Simulation summary

HSE03 predicts that tetragonal SnGa6(100) (space group P4/nbm) (film 8.6 angstroms in thickness) has a calculated band-gap energy of 0.00 eV.
HSE06 hybrid DFT predicts that the (010) surface of Y3CoTe (space group P21/m) (11.6 Å film) has a DOS within ~0.2 eV of EF of 0.512 states/eV per atom.